| compound | case | functional | remark | binding energy of occupied level 10 (counted from the highest, with levels of like energy grouped) [eV] | binding energy of occupied level 11 (counted from the highest, with levels of like energy grouped) [eV] | binding energy of occupied level 12 (counted from the highest, with levels of like energy grouped) [eV] | binding energy of occupied level 13 (counted from the highest, with levels of like energy grouped) [eV] | binding energy of occupied level 14 (counted from the highest, with levels of like energy grouped) [eV] |
|---|---|---|---|---|---|---|---|---|
| gaseous CFClBrI | name: bromochlorofluoroiodomethane | G0W0@ωB97X-D3(BJ)//ωB97X-D3(BJ) | not checked against measurements | 21.1 | 22.9 | 25.5 | 27.7 | 39.2 |